First-principles data

When the gas-phase reaction MgMe2 + H2O → MgMe(OH) + CH4 is calculated with ωB97M-V//PBE0-D3(BJ) (remark: not checked against measurements), the reaction enthalpy at 298 K is -136.4 kJ/mol, the Gibbs energy change on reaction at 298 K and 1 bar is -135 kJ/mol, the Gibbs energy change on reaction at 500 K and 1 bar is -134 kJ/mol and the Gibbs energy change on reaction at 700 K and 1 bar is -132 kJ/mol. When single Co atom on freestanding 1T-PtS₂ monolayer with one S vacancy in the top S layer is calculated with RPBE on r²SCAN+rVV10 geometries (remark: not checked against measurements; assumes that the spin changes freely), the ΔE‡ for downward passage through the sheet, relative to the landing site on the upper face is 2.09 eV and the ΔE‡ for upward passage through the sheet, relative to the landing site on the lower face is 1.68 eV.